trigonal cesium cadmium bismuth bromide CsCdBiBr$_6$ (space group P312, no. 149) by DFT (r2SCAN) => formation energy -1.32 eV/atom
trigonal palladium platinum nickel telluride PdPtNiTe$_6$ (space group P312, no. 149) by AM05 => formation energy -0.22 eV/atom
orthorhombic Ta$_6$Mo$_5$Co intermetallic (space group Immm, no. 71) by DFT (r2SCAN) => formation energy -0.17 eV/atom
hexagonal barium niobium oxide Ba$_4$Nb$_2$O$_9$ (space group P6$_3$/m, no. 176) by SevenNet-0+D3(BJ) (machine-learned potential) => formation energy -2.91 eV/atom
Zr4NbC5 (space group I4/mmm) by DFT (PBEsol) => formation energy -0.88 eV/atom
FePd3Cu (space group Cmcm) by MS-B86bl (remark: doubtful: it includes the strain energy of another functional's geometry) => formation energy -0.16 eV/atom
monoclinic Pt$_3$SSe$_2$Te$_3$ (space group Cm, no. 8), two-dimensional crystal, 1L by rVV10 => formation energy -0.18 eV/atom
Pb5SSe3Te (space group I4mm) by DFT (PBEsol) => formation energy -0.48 eV/atom
orthorhombic palladium antimonide Pd$_3$Sb$_2$ (space group Ibam, no. 72) by DFT (PBEsol) => formation energy -0.45 eV/atom
rhombohedral strontium platinum oxide SrPtO$_3$ (space group R$\bar{3}$, no. 148) by hybrid DFT (HSE06) => formation energy -1.47 eV/atom
orthorhombic Zr$_{10}$Cu$_4$InGa intermetallic (space group Cmmm, no. 65) by DFT (r2SCAN) => formation energy -0.21 eV/atom
cubic molybdenum aluminum carbide Mo$_3$Al$_2$C (space group P4$_1$32, no. 213) by SCAN (remark: doubtful: it includes the strain energy of another functional's geometry) => formation energy -0.20 eV/atom
tetragonal barium copper nitride Ba$_2$CuN$_2$ (space group I4/mmm, no. 139) by r2SCAN+SOC => formation energy -0.46 eV/atom
monoclinic magnesium scandium bromide MgSc$_2$Br$_6$ (space group C2/m, no. 12), two-dimensional crystal, 1L by N12 (remark: doubtful: it includes the strain energy of another functional's geometry) => formation energy -1.45 eV/atom
Pd3AuZn4 (space group P4/mmm) by BEEF-vdW (remark: doubtful: it includes the strain energy of another functional's geometry) => formation energy -0.43 eV/atom
monoclinic magnesium manganese sulfide Mg$_5$MnS$_6$ (space group C2/m, no. 12) by DFT (LDA) (remark: doubtful: it includes the strain energy of another functional's geometry) => formation energy -1.35 eV/atom
monoclinic RaPtBr$_3$Cl$_3$ (space group Cm, no. 8) by mBEEF => formation energy -1.32 eV/atom
InSbTe2 (space group R-3m) by SevenNet-l3i5 (machine-learned potential) => formation energy -0.20 eV/atom
orthorhombic potassium lithium antimonide K$_2$LiSb (space group Cmcm, no. 63) by PBEsol+D3 (remark: doubtful: it includes the strain energy of another functional's geometry) => formation energy -0.52 eV/atom
monoclinic Ta$_2$W$_2$S$_3$Se$_5$ (space group Cm, no. 8) by r2SCAN+D3(BJ) => formation energy -0.89 eV/atom
hexagonal hafnium zirconium oxide HfZr$_5$O$_6$ (space group P$\bar{6}$2m, no. 189) by optB86b-vdW (remark: doubtful: it includes the strain energy of another functional's geometry) => formation energy -2.91 eV/atom
tetragonal Cs$_2$SbOF$_5$ (space group I4mm, no. 107) by DFT (r2SCAN) => formation energy -2.65 eV/atom
LiNbO3-type magnesium titanate (space group R3c, no. 161) by r2SCAN+D3(BJ) => formation energy -3.26 eV/atom; vs lab value: MgTiO3 (trigonal, R-3): formation enthalpy -1572.6 kJ/mol (298 K)
orthorhombic Ti$_2$WAl$_9$ intermetallic (space group Fmmm, no. 69) by hybrid DFT (HSE06) => formation energy -0.38 eV/atom